DFT results

We ran r²SCAN on Be4Si2O7(OH)2 (Cmc21) (remark: signs depend on the cell's orientation) and found that its SHG coefficient d33 is -0.16 pm/V.
When GaAlN2 (Pmc2_1) is calculated with r²SCAN (remark: signs depend on the cell's orientation), the SHG coefficient d33 is 0.15 pm/V.
We ran r²SCAN on GaAl3N4 (Pm) (remark: signs depend on the cell's orientation) and found that its SHG coefficient d11 is -1.63 pm/V, its SHG coefficient d32 is -0.68 pm/V, its SHG coefficient d33 is 0.64 pm/V, its SHG coefficient d13 is -0.48 pm/V, its SHG coefficient d12 is -0.41 pm/V and its SHG coefficient d31 is -0.07 pm/V.
When lithium niobate-type ZnGeO3 is calculated with r²SCAN (remark: signs depend on the cell's orientation), the SHG coefficient d33 is -0.22 pm/V.